First-principles data

AMSET without the carriers' screening of phonons (r²SCAN's bands fitted to HSE06's, without spin-orbit coupling) gives BiRuTe [P21/c] (temperature: 600, bands: hse06, carriers: electrons, doping: 19) an AMSET-calculated electron mobility μe at 600 K of 56 cm² V⁻¹ s⁻¹, an electron mobility μe at 600 K along the second-highest-mobility axis (AMSET) of 62 cm² V⁻¹ s⁻¹, a relative contribution of polar optical phonons to electron scattering in the pure crystal at 600 K of 91 %, an inverse electron lifetime due to polar phonons in the impurity-free crystal at 600 K of 43.8 per ps, a μe (n = 10¹⁹ cm⁻³, 600 K, AMSET) of 49 cm² V⁻¹ s⁻¹ and an electrical conductivity at an electron concentration of 10¹⁹ cm⁻³ and 600 K (AMSET) of 79 S/cm. AMSET without the carriers' screening of phonons (r²SCAN's bands fitted to HSE06's, with spin-orbit coupling) predicts that NaGaO₂ [Pna2₁] has an AMSET-calculated electron mobility μe at 600 K of 18 cm² V⁻¹ s⁻¹, an AMSET power factor at 600 K and optimal electron doping of 1.7 μW/(cm K²), a thermoelectric power from AMSET for 10¹⁹ electrons/cm³ at 600 K of -240 uV/K, a peak n-type ZT at 600 K with an assumed lattice thermal conductivity of 0.09, an electron mobility μe at 600 K along the second-highest-mobility axis (AMSET) of 17 cm² V⁻¹ s⁻¹ and an inverse electron lifetime due to polar phonons in the impurity-free crystal at 600 K of 224.1 per ps. AMSET without the carriers' screening of phonons (r²SCAN's bands fitted to HSE06's, with spin-orbit coupling) predicts that CuHg₂AlTe₄ [Pmn2₁] has an AMSET-calculated electron mobility μe at 600 K of 352 cm² V⁻¹ s⁻¹, a thermoelectric power from AMSET for 10¹⁹ electrons/cm³ at 600 K of -114 uV/K, an electron mobility μe at 600 K along the second-highest-mobility axis (AMSET) of 321 cm² V⁻¹ s⁻¹, an inverse electron lifetime due to polar phonons in the impurity-free crystal at 600 K of 47.7 per ps, a relative contribution of polar optical phonons to electron scattering in the pure crystal at 600 K of 96 % and an n-type power factor anisotropy at 600 K (AMSET, best-axis peak over worst-axis value at the same doping) of 1.4. AMSET without the carriers' screening of phonons (r²SCAN's bands fitted to HSE06's, with spin-orbit coupling) gives MgZn₂Se₃ [Cc] an AMSET-calculated electron mobility μe at 600 K of 104 cm² V⁻¹ s⁻¹, an AMSET power factor at 600 K and optimal electron doping of 3.8 μW/(cm K²), a thermoelectric power from AMSET for 10¹⁹ electrons/cm³ at 600 K of -172 uV/K, a peak n-type ZT at 600 K with an assumed lattice thermal conductivity of 0.19, an electron mobility μe at 600 K along the second-highest-mobility axis (AMSET) of 100 cm² V⁻¹ s⁻¹ and an inverse electron lifetime due to polar phonons in the impurity-free crystal at 600 K of 92.7 per ps. AMSET without the carriers' screening of phonons (r²SCAN's bands fitted to HSE06's, with spin-orbit coupling) predicts that ordered RuSe₀.₅S₁.₅ [R-3] (temperature: 600, bands: hse06, carriers: electrons, doping: 19) has an AMSET-calculated electron mobility μe at 600 K of 179 cm² V⁻¹ s⁻¹, an electron mobility μe at 600 K along the second-highest-mobility axis (AMSET) of 176 cm² V⁻¹ s⁻¹, a relative contribution of polar optical phonons to electron scattering in the pure crystal at 600 K of 99 %, an inverse electron lifetime due to polar phonons in the impurity-free crystal at 600 K of 24.8 per ps, a μe (n = 10¹⁹ cm⁻³, 600 K, AMSET) of 129 cm² V⁻¹ s⁻¹ and an electrical conductivity at an electron concentration of 10¹⁹ cm⁻³ and 600 K (AMSET) of 207 S/cm. AMSET without the carriers' screening of phonons (r²SCAN's bands fitted to HSE06's, with spin-orbit coupling) predicts that AgCd2AlS4 [I-4] has an AMSET-calculated electron mobility μe at 600 K of 61 cm² V⁻¹ s⁻¹, an AMSET power factor at 600 K and optimal electron doping of 3.4 μW/(cm K²), a thermoelectric power from AMSET for 10¹⁹ electrons/cm³ at 600 K of -200 uV/K, a peak n-type ZT at 600 K with an assumed lattice thermal conductivity of 0.18, an electron mobility μe at 600 K along the second-highest-mobility axis (AMSET) of 62 cm² V⁻¹ s⁻¹ and an inverse electron lifetime due to polar phonons in the impurity-free crystal at 600 K of 116.8 per ps. AMSET without the carriers' screening of phonons (r²SCAN's bands fitted to HSE06's, with spin-orbit coupling) gives Bi2SeS2 [R-3m] an AMSET-calculated electron mobility μe at 600 K of 68 cm² V⁻¹ s⁻¹, an AMSET power factor at 600 K and optimal electron doping of 4.1 μW/(cm K²), a thermoelectric power from AMSET for 10¹⁹ electrons/cm³ at 600 K of -201 uV/K, a peak n-type ZT at 600 K with an assumed lattice thermal conductivity of 0.21, an electron mobility μe at 600 K along the second-highest-mobility axis (AMSET) of 96 cm² V⁻¹ s⁻¹ and an inverse electron lifetime due to polar phonons in the impurity-free crystal at 600 K of 118.8 per ps. AMSET without the carriers' screening of phonons (r²SCAN's bands fitted to HSE06's, with spin-orbit coupling) predicts that Al₂GeTe [I-42d] has an AMSET-calculated electron mobility μe at 600 K of 88 cm² V⁻¹ s⁻¹, an AMSET power factor at 600 K and optimal electron doping of 30.6 μW/(cm K²), a thermoelectric power from AMSET for 10¹⁹ electrons/cm³ at 600 K of -375 uV/K, a peak n-type ZT at 600 K with an assumed lattice thermal conductivity of 1.02, an electron mobility μe at 600 K along the second-highest-mobility axis (AMSET) of 99 cm² V⁻¹ s⁻¹ and an inverse electron lifetime due to polar phonons in the impurity-free crystal at 600 K of 43.3 per ps. AMSET without the carriers' screening of phonons (r²SCAN's bands fitted to HSE06's, with spin-orbit coupling) gives Ag₂MgGeO₄ [I-4] an AMSET-calculated electron mobility μe at 600 K of 18 cm² V⁻¹ s⁻¹, an AMSET power factor at 600 K and optimal electron doping of 2.1 μW/(cm K²), a thermoelectric power from AMSET for 10¹⁹ electrons/cm³ at 600 K of -245 uV/K, a peak n-type ZT at 600 K with an assumed lattice thermal conductivity of 0.11, an electron mobility μe at 600 K along the second-highest-mobility axis (AMSET) of 18 cm² V⁻¹ s⁻¹ and an inverse electron lifetime due to polar phonons in the impurity-free crystal at 600 K of 265.5 per ps. AMSET without the carriers' screening of phonons (r²SCAN's bands fitted to HSE06's, with spin-orbit coupling) gives Y2CSe [P63/mmc] (temperature: 600, bands: hse06, carriers: electrons, doping: 19) an AMSET-calculated electron mobility μe at 600 K of 49 cm² V⁻¹ s⁻¹, an electron mobility μe at 600 K along the second-highest-mobility axis (AMSET) of 62 cm² V⁻¹ s⁻¹, a relative contribution of polar optical phonons to electron scattering in the pure crystal at 600 K of 98 %, an inverse electron lifetime due to polar phonons in the impurity-free crystal at 600 K of 108.3 per ps, a μe (n = 10¹⁹ cm⁻³, 600 K, AMSET) of 46 cm² V⁻¹ s⁻¹ and an electrical conductivity at an electron concentration of 10¹⁹ cm⁻³ and 600 K (AMSET) of 73 S/cm. AMSET without the carriers' screening of phonons (r²SCAN's bands fitted to HSE06's, with spin-orbit coupling) predicts that RbAgHfTe3 [P21/m] has an AMSET-calculated electron mobility μe at 600 K of 11 cm² V⁻¹ s⁻¹, an AMSET power factor at 600 K and optimal electron doping of 4.8 μW/(cm K²), a thermoelectric power from AMSET for 10¹⁹ electrons/cm³ at 600 K of -371 uV/K, a peak n-type ZT at 600 K with an assumed lattice thermal conductivity of 0.25, an electron mobility μe at 600 K along the second-highest-mobility axis (AMSET) of 6 cm² V⁻¹ s⁻¹ and an inverse electron lifetime due to polar phonons in the impurity-free crystal at 600 K of 247.9 per ps. AMSET without the carriers' screening of phonons (r²SCAN's bands fitted to HSE06's, with spin-orbit coupling) gives Cu2ZrSe2S [C2/m] an AMSET-calculated electron mobility μe at 600 K of 17 cm² V⁻¹ s⁻¹, an AMSET power factor at 600 K and optimal electron doping of 9.5 μW/(cm K²), a thermoelectric power from AMSET for 10¹⁹ electrons/cm³ at 600 K of -394 uV/K, a peak n-type ZT at 600 K with an assumed lattice thermal conductivity of 0.44, an electron mobility μe at 600 K along the second-highest-mobility axis (AMSET) of 12 cm² V⁻¹ s⁻¹ and an inverse electron lifetime due to polar phonons in the impurity-free crystal at 600 K of 118.2 per ps. AMSET without the carriers' screening of phonons (r²SCAN's bands fitted to HSE06's, with spin-orbit coupling) gives MgBeSe₂ [I-42d] an AMSET-calculated electron mobility μe at 600 K of 38 cm² V⁻¹ s⁻¹, an AMSET power factor at 600 K and optimal electron doping of 4.8 μW/(cm K²), a thermoelectric power from AMSET for 10¹⁹ electrons/cm³ at 600 K of -258 uV/K, a peak n-type ZT at 600 K with an assumed lattice thermal conductivity of 0.21, an electron mobility μe at 600 K along the second-highest-mobility axis (AMSET) of 41 cm² V⁻¹ s⁻¹ and an inverse electron lifetime due to polar phonons in the impurity-free crystal at 600 K of 113.7 per ps. AMSET, without screening, in r²SCAN with spin-orbit coupling gives Bi₂AsS₂ [C2/m] (temperature: 600, carriers: electrons, doping: 19) an AMSET-calculated electron mobility μe at 600 K of 34 cm² V⁻¹ s⁻¹, a thermoelectric power from AMSET for 10¹⁹ electrons/cm³ at 600 K of -77 uV/K and an AMSET power factor at 600 K and optimal electron doping of 13.1 μW/(cm K²). AMSET without the carriers' screening of phonons (r²SCAN's bands fitted to HSE06's, with spin-orbit coupling) predicts that FeAsTe [P2₁/c] has an AMSET-calculated electron mobility μe at 600 K of 15 cm² V⁻¹ s⁻¹, an AMSET power factor at 600 K and optimal electron doping of 79.7 μW/(cm K²), a thermoelectric power from AMSET for 10¹⁹ electrons/cm³ at 600 K of -590 uV/K, a peak n-type ZT at 600 K with an assumed lattice thermal conductivity of 2.03, an electron mobility μe at 600 K along the second-highest-mobility axis (AMSET) of 14 cm² V⁻¹ s⁻¹ and an inverse electron lifetime due to polar phonons in the impurity-free crystal at 600 K of 62.4 per ps. AMSET without the carriers' screening of phonons (r²SCAN's bands fitted to HSE06's, with spin-orbit coupling) gives pyrite-type MgSe2 [Pa-3] an AMSET-calculated electron mobility μe at 600 K of 13 cm² V⁻¹ s⁻¹, an AMSET power factor at 600 K and optimal electron doping of 17.3 μW/(cm K²), a thermoelectric power from AMSET for 10¹⁹ electrons/cm³ at 600 K of -487 uV/K, a peak n-type ZT at 600 K with an assumed lattice thermal conductivity of 0.78, an electron mobility μe at 600 K along the second-highest-mobility axis (AMSET) of 13 cm² V⁻¹ s⁻¹ and an inverse electron lifetime due to polar phonons in the impurity-free crystal at 600 K of 164.2 per ps. AMSET without the carriers' screening of phonons (r²SCAN's bands fitted to HSE06's, with spin-orbit coupling) predicts that PbCuAsO₄ [P-1] has an AMSET-calculated electron mobility μe at 600 K of 4 cm² V⁻¹ s⁻¹, an AMSET power factor at 600 K and optimal electron doping of 2.1 μW/(cm K²), a thermoelectric power from AMSET for 10¹⁹ electrons/cm³ at 600 K of -364 uV/K, a peak n-type ZT at 600 K with an assumed lattice thermal conductivity of 0.10, an electron mobility μe at 600 K along the second-highest-mobility axis (AMSET) of 4 cm² V⁻¹ s⁻¹ and an inverse electron lifetime due to polar phonons in the impurity-free crystal at 600 K of 524.6 per ps. AMSET without the carriers' screening of phonons (r²SCAN's bands fitted to HSE06's, with spin-orbit coupling) gives zinc blende CdS an AMSET-calculated electron mobility μe at 600 K of 86 cm² V⁻¹ s⁻¹, an AMSET power factor at 600 K and optimal electron doping of 3.4 μW/(cm K²), a thermoelectric power from AMSET for 10¹⁹ electrons/cm³ at 600 K of -176 uV/K, a peak n-type ZT at 600 K with an assumed lattice thermal conductivity of 0.17, an electron mobility μe at 600 K along the second-highest-mobility axis (AMSET) of 86 cm² V⁻¹ s⁻¹ and an inverse electron lifetime due to polar phonons in the impurity-free crystal at 600 K of 100.5 per ps. AMSET without the carriers' screening of phonons (r²SCAN's bands fitted to HSE06's, with spin-orbit coupling) predicts that BeCdSn₂P₄ [I-4] has an AMSET-calculated electron mobility μe at 600 K of 155 cm² V⁻¹ s⁻¹, a thermoelectric power from AMSET for 10¹⁹ electrons/cm³ at 600 K of -308 uV/K, an electron mobility μe at 600 K along the second-highest-mobility axis (AMSET) of 186 cm² V⁻¹ s⁻¹, an inverse electron lifetime due to polar phonons in the impurity-free crystal at 600 K of 33.3 per ps, a relative contribution of polar optical phonons to electron scattering in the pure crystal at 600 K of 92 % and an electrical conductivity at an electron concentration of 10¹⁹ cm⁻³ and 600 K (AMSET) of 164 S/cm.